DFT results

| crystal | symmetry | case | functional | remark | result |
|---|---|---|---|---|---|
| aqueous conversion of [Mn(NH3)(H2O)6]²⁺ (pentagonal bipyramidal, sextet) to [Mn(NH3)(H2O)4]²⁺ (trigonal bipyramidal, sextet) | - | balanced by liquid water | PBE0-D3(BJ)/SMD//B3LYP-D4 with no outer waters | not checked against measurements | standard ΔG at 25 °C -15.4 kJ mol⁻¹ |
| the fcc Cu(111) / Ta-terminated CuAl2-type Ta2Si(110) junction | - | listed from the bottom up, matched at 4:1 surface cells, strained by up to 0.2%, each crystal's close-packed rows turned from the last one's by 29° | r2SCAN + Landauer transport | this method missed its lab check on sharp joins of pure metals; an idealized interface; a lower structure may exist | AR 3.00 fΩ m²; mean probability of electron backscattering into the lower Cu for incidence from that side 80.5 %; mean electron reflection probability, upper Ta2Si side 49.9 %; specific Landauer conductance (per unit area) 0.2172 ×10¹⁵ S/m² |
| amorphous Si3N4 with 4.3×10¹⁴ cm⁻² NH2 and 4.3×10¹⁴ cm⁻² NH | - | reaction N-H* + SiMe3(NMe2) → N-SiMe3* + HNMe2 (SiMe3(NMe2) = (dimethylamino)trimethylsilane), 1.16 nm² cell | r2SCAN+rVV10 | one patch of a glass that a learned potential made; the slab has a lower form | dTS(H–N) of the bond formed in the reaction 1.10 Å; dTS(Si–N) of the bond formed in the reaction 2.41 Å; N–H separation at the saddle point for the bond that breaks 1.58 Å; Si–N separation at the saddle point for the bond that breaks 1.89 Å; lower bound on ν_imag of the transition state 195 cm^-1; zero-point correction to the TS energy referenced to the separated reactants 0.03 eV |
| bare Ru(0001) | - | ordered monolayer of the phosphonic acid C10H6F17O3P (R-PO(OH)2 → RPO3* + H2, R = 1H,1H,2H,2H-perfluorodecyl), 2.27 molecules per nm², 1 per cell | r2SCAN+rVV10 on rev-vdW-DF2 geometries | this kind of calculation missed its lab check; such changes were mostly too negative | change in work function after coating (Δφ) 0.29 eV |
| amorphous HfO2 surface with an OH density of 6.7 nm⁻² | - | inhibitor layer of butanoic acid (bound by nPrCOOH + OH* → C4H7O2* + H2O), 1.19 nm² cell | r2SCAN+rVV10 | this method missed its lab check on layers' densities and losses; one patch of a glass that a learned potential made | incremental reaction energy per molecule from 5 to 5.9 molecules per nm² 0.42 eV |
| Ir | Fm-3m | freestanding 1.16-nm-thick (100)-oriented thin film, 6 atomic layers, with 6.7 Cl atoms/nm² adsorbed in an ordered layer on the top face, 300 K, current along [001] | PBEsol + non-self-consistent spin-orbit coupling on rescaled r2SCAN geometries | not checked against measurements | ballistic electrical conductance per unit transverse length 17.6 G₀/nm; ballistic conductance per unit area 1.19 ×10¹⁵ S/m²; bulk-normalized ballistic conductance per area 0.609; ratio of electrical conductivity to that of the bulk for a common constant relaxation time 0.368; fraction of the adsorbate-free film's ballistic conductance along the same lattice direction 0.778 |
| NiSi(010) (clean surface, Pnma indexing, b = shortest axis) | - | surface Ni atom (bonded to 6 Si, and to Mo of the adsorbate; 1.3 Å below the adsorbate-free surface's top heavy atom) beside intact adsorbed MoO2Cl2, coverage 0.89 per nm² | RPBE ΔSCF on r2SCAN+rVV10 geometries | its lab check passed, but had no case like this; the thin slab distorts; the surface is metastable, as it has a lower form; its calibration, in a metal, may not carry over | Fermi-referenced Ni 2p3/2 XPS binding energy calibrated to a single measured peak 853.48 eV |
| ZnO in the NaCl (B1) structure containing 50% calcium on the metal sites | - | stress-free, one quasi-random Zn24Ca24O48 cell | DFT-LDA | not checked against measurements | lattice constant a 4.486 Å |
| 180° ferroelectric domain wall lying in the (21-30) plane of wurtzite Al0.083Ga0.917N | - | an IDB* with a kink every 2½ cells, whose step moves those kinks, one random arrangement of 216 sites | r2SCAN+rVV10 | - | average bond length of Al in the domain interior 1.893 Å; average bond length of Ga in the domain interior 1.944 Å; mean bond distance around Al atoms at the domain wall 1.886 Å; mean bond distance around Ga atoms at the domain wall 1.938 Å |
| hydroxylated monoclinic ZrO2 (-111) surface with a bridging OH density of 4.5 nm⁻² | - | reaction Ru(chd)(CO)3 → RuC9H8O3* (in which its C bonds to the surface's O; Ru(chd)(CO)3 = tricarbonyl(1,3-cyclohexadiene)ruthenium), 1.33 nm² cell | rev-vdW-DF2//r2SCAN+rVV10 | r2SCAN+rVV10 missed its lab check on barriers | activation energy Ea referenced to the adsorbed state 0.91 eV; ΔETS (vs. separated reactants) 0.25 eV |
| the reactant complex of the gas-phase oxidative addition Ru(CH2CHCHCH2)(CO)2 + HCl → RuH(CH2CHCHCH2)Cl(CO)2 | - | singlet | ωB97X-D3(BJ) | - | d(Cl–H) for the bond broken by the reaction 1.28 Å; Mayer bond index of the Cl-H bond that the reaction cleaves 0.95; Ru–Cl separation for the bond created by the reaction 2.56 Å; Ru-Cl Mayer bond order (bond formed by the reaction) 0.34; Ru–H separation for the bond created by the reaction 3.09 Å; Ru-H Mayer bond order (bond formed by the reaction) 0.00 |
| α-In2Se3-type monolayer of In2S3 at the transition state of uniform reversal with its dipole opposite to the polar form's | - | the polar form is taken with its fourfold metal below and sixfold above, in an applied vertical field D/ε0, positive upward, atoms held fixed | r2SCAN+rVV10 | not checked against measurements | energy relative to the polar phase under an electric field of -2 V/nm 66.38 meV per 5-atom cell; energy relative to the polar phase under an electric field of -1 V/nm 45.45 meV per 5-atom cell; energy relative to the polar phase under an electric field of -0.4 V/nm 32.93 meV per 5-atom cell; energy relative to the polar phase under an electric field of 0 V/nm 24.60 meV per 5-atom cell; energy relative to the polar phase under an electric field of 0.4 V/nm 16.28 meV per 5-atom cell; energy relative to the polar phase under an electric field of 1 V/nm 3.82 meV per 5-atom cell |
| gas-phase reaction Pd(PMe3)2 → Pd(PMe3) + PMe3 | - | - | a collision-limit estimate on CCSD(T)//PBE0-D3(BJ) | not checked against measurements | upper-bound log10 k(p→∞) at 200 °C, with k in s⁻¹ -0.4; upper-bound log10 k(p→∞) at 300 °C, with k in s⁻¹ 2.9; upper-bound log10 k(p→∞) at 400 °C, with k in s⁻¹ 5.1 |
| gas-phase ion-pair formation e⁻ + FeCpCl(CO)2 → FeCpCl(CO)⁻ + CO⁺ + e⁻ | - | - | B2GP-PLYP-D3(BJ)//ωB97X-D3(BJ) | not checked against measurements; the double hybrid and the other functionals disagree; a ground state's spin is unsure; spin-contaminated | thermodynamic energy threshold E_thr at 0 K 14.24 eV |
| Cl_O defect in a-Ga-Zn-O (Ga/Zn = 1/5) | - | at an O site originally bonded to Ga at 1.84 Å, Zn at 1.96 Å, Zn at 2.06 Å, Zn at 2.15 Å, Fermi level at the conduction band minimum, against ½Cl2 and ½O2 | DD-PBE0 | a learned potential made the glass; not checked against measurements; one site in one model; the ion has left its site, so it's more like an interstitial near a neutral vacancy | energy of formation for charge state -1 1.50 eV |
| hydroxylated α-cristobalite SiO2(101) (single silanols, 4.9 OH/nm²) | - | surface O atom (bonded to Si, and to Si of the adsorbate; 0.3 Å below the adsorbate-free surface's top heavy atom) beside the adsorbed product of the step O-SiMe3* + O3 → O-SiMe2(CH2-OOOH)* (earlier: SiMe3(NMe2) binds at O-H and loses NMe2 as HNMe2), coverage 0.61 per nm² | r2SCAN+rVV10 | the product may have lower forms | oxygen–silicon bond length 1.61 Å; O–Si(ads) bond length 1.65 Å |
| isolated neutral H–Mg atom pair | - | lowest electronic state found, relative to the separate atoms | scalar-relativistic Hartree-Fock | not checked against measurements | two-body interaction energy at 0.25 Å separation 199.9 eV; two-body interaction energy at 0.3 Å separation 135.3 eV; two-body interaction energy at 0.35 Å separation 96.36 eV; two-body interaction energy at 0.4 Å separation 71.82 eV; two-body interaction energy at 0.45 Å separation 55.63 eV; two-body interaction energy at 0.5 Å separation 44.41 eV |
| polar Pca2₁ Hf0.5Zr0.5O2 containing Y on 12.5% of cation sites together with compensating O-site vacancies on 3.12% of O sites | - | (001) film at +2% biaxial strain, one quasi-random Hf14Zr14Y4O62 cell, single domain, axis 1 the long one and 3 along the polarization as counted from fluorite | GGA-PBEsol | not checked against measurements | e33 -1.55 C m⁻²; e31 -1.93 C m⁻²; e32 -1.49 C m⁻²; e15 -0.26 C m⁻²; e24 0.50 C m⁻² |
| clean W(110) surface | - | reaction [S]* + Ta(NtBu)(NMe2)3 → NMe2* + [S]Ta(NtBu)(NMe2)2 (Ta(NtBu)(NMe2)3 = (tert-butylimido)tris(dimethylamido)tantalum) at a full inhibitor layer of butanethiol (bound by BuSH → C4H9* + S* + ½ H2; 2.7 per nm²), less one molecule per cell,, 1.48 nm² cell, gas at 10 Pa | transition-state theory on optB88-vdW//r2SCAN+rVV10 | not checked against measurements; with estimated vibrations | common logarithm of the net per-site reaction rate in s⁻¹ at 150 °C, competition from other reactions ignored -27.9; common logarithm of the net per-site reaction rate in s⁻¹ at 250 °C, competition from other reactions ignored -22.2; common logarithm of the net per-site reaction rate in s⁻¹ at 350 °C, competition from other reactions ignored -18.3 |
| interstitial C at the coincidence interface of tetragonal MoSi2(110) with N-terminated wurtzite AlN(000-1) | - | one solute atom per 0.71 nm², matched at 4:9 surface cells, rotated by 0.1°, AlN strained by -2.8% and -3.1% | GGA-PBEsol | the same calculation in r2SCAN missed its lab check; an idealized interface, with no sites tried inside the AlN; the fracture surfaces are metastable; the conductor would break within itself first | Rice-Wang change in work of separation per solute atom, solute on the MoSi2 fracture surface (negative if embrittling) -1.43 eV |
| outward diffusion of H at the Pd(111) surface | - | 1.7 H atoms/nm², from its most stable site up to 2.15 Å deep to that on the surface | rev-vdW-DF2 | - | overall energy barrier without zero-point correction 0.01 eV; ΔZPE‡ 0.01 eV; prefactor of the rate constant at 300 °C 7.9e+12 s⁻¹ |
| isolated neutral He–La atom pair | - | lowest electronic state found, spin-unrestricted | scalar-relativistic ωB97M-V | unlike r2SCAN's | 2M_S at R = 1.4 Å 1; 2M_S at R = 1.5 Å 1; 2M_S at R = 1.6 Å 1; 2M_S at R = 1.8 Å 1; 2M_S at R = 2 Å 1; 2M_S at R = 2.2 Å 1 |
| low-density amorphous InGaZnO4 (5.24 g/cm³) | - | O atom (neighbours Ga at 1.83 Å (which has 4 O), Zn at 1.90 Å (3 O), In at 2.07 Å (6 O); 2.95 Å from the defect) at an O vacancy holding one H (charge -1; as H on metal; the missing O was bonded to 2 Ga and 2 Zn; nearest metals Ga at 1.8 Å, Zn at 2.5 Å, Ga at 2.9 Å, In at 3.3 Å and Zn at 3.5 Å) | HSE06 on r2SCAN geometries | such values missed their lab check; a learned potential made the glass; it may ionize in a larger cell; metals trap two of the electrons, and in HSE06 such forms are almost never as stable as charge +1; includes a lasting rearrangement of the glass | oxygen-17 quadrupolar coupling C_Q 4.33 MHz; EFG asymmetry parameter η 0.50 |
| isolated Au atom on suspended single-layer h-BN containing a hexavacancy (one hexagonal ring removed) | - | - | RPBE on r2SCAN+rVV10 geometries | the same calculation in r2SCAN+rVV10 missed its lab check | binding energy at the global-minimum site with respect to the free atom, positive if bound 3.21 eV; ΔE_min (ref. adatom on pristine sheet) -3.40 eV |